Simulation summary

Crystal, Symmetry, System, Functional, Remark, Result
Ag4CuNiSn2, Pm, -0.5% uniaxial strain along [100], DFT-PBEsol, -, computed band gap 0.0 eV
HRhS2, Pmn21, -, r2SCAN+rVV10, -, hole mass (harmonic mean over directions) 0.884 m_e
Hf6CN5, C2/m, -2.4% uniaxial strain along [010], MACE-MPA-0 (machine-learned potential), -, volume 12 Å³ per atom
delafossite CuGaO2, R-3m, +1.5% uniaxial strain along [11-20], DFT-r2SCAN, doubtful: two programs disagree under PBEsol, hole mass (harmonic mean over directions) 1.528 m_e
AgYTe2, I-42d, -, DFT-r2SCAN, -, elastic constant C33 45.93 GPa; elastic constant C44 7.29 GPa; Poisson's ratio (Hill average) 0.429; longitudinal speed of sound in a polycrystal 2.977 km/s; transverse speed of sound in a polycrystal 1.047 km/s; elastic Debye temperature 106.2 K
LaCoH5, Immm, -, DFT (LDA), -, density of states within about 0.2 eV of the Fermi level 0.103 states/eV per atom
Cr3FeCo4, I4/mmm, -1.5% biaxial strain in the (001) plane, PET-OMat-S (machine-learned potential), -, volume 11 Å³ per atom
ZrCu3S4, P-43m, -1.5% biaxial strain in the (001) plane, SCAN, -, density of states within about 0.2 eV of the Fermi level 0.985 states/eV per atom
Cu2InGaO4, P-6m2, -, DFT-PBEsol, -, electron effective mass 0.51 electron masses
tetragonal rutile tin dioxide, -, -2.25% biaxial strain in the (100) plane, DFT-PBEsol, -, "hole mass (harmonic mean over directions) 2.045 m_e; energy relative to the unstrained cell 10.20 meV/atom; mean in-plane stress, positive in tension -5.757 GPa"
Cr4Mg2CAs, P-3m1, -, HISS, -, computed band gap 0.0 eV
Y2ZrO2, I4/mmm, -, DFT-HSE06, -, computed band gap 0.0 eV
Hf4TiAl3, Fmmm, -, DFT-HSE06, -, computed band gap 0.0 eV
Nb3CrAl2C2, P3m1, -, BEEF-vdW, -, density of states within about 0.2 eV of the Fermi level 0.450 states/eV per atom
Ti4MoCo, Cmmm, -, DFT-r2SCAN, -, bulk modulus 148 GPa
CdCuZn2O4, P2/m, at 8 GPa, PET-MAD-S 1.6 (machine-learned potential), -, volume 10 Å³ per atom
ordered Hf1.5Ti1.5Ru2Ir, P4/mmm, -, DFT-PBEsol, -, elastic constant C33 371.4 GPa; elastic constant C44 89.22 GPa; Poisson's ratio (Hill average) 0.327; longitudinal speed of sound in a polycrystal 5.095 km/s; transverse speed of sound in a polycrystal 2.582 km/s; elastic Debye temperature 345.2 K
CrTi2NbN4, R3m, -, DFT-r2SCAN, -, lattice constant a 3.010 Å; lattice constant c 29.68 Å; density 6.346 g/cm³; mean distance to the nearest neighbour 2.110 Å
Ta3WTi2C6, P-3m1, -, DFT-HSE06, -, computed band gap 0.0 eV
Ag3CoCu6Al2, Cm, -, DFT-HSE06, -, formation energy 0.0 eV per atom
SrPbSn2O6, I-42m, "+3% biaxial strain in the (100) plane, other dimensions held", DFT-r2SCAN, -, electron effective mass 0.40 electron masses
TiCrP8, C2, -, DFT (LDA), -, magnetic moment 0.0 μB per atom
magnesium hexafluorotitanate, P-31c, -, DFT-HSE06, -, lattice constant a 5.028 Å; lattice constant c 9.201 Å; density 3.069 g/cm³; mean distance to the nearest neighbour 1.886 Å; shortest distance from Mg to its first shell of neighbours 1.998 Å; longest distance from Mg to its first shell of neighbours 1.998 Å
keatite (silica), -, -3% uniaxial strain along [110], DFT-PBEsol, -, mean transverse strain 1.728 %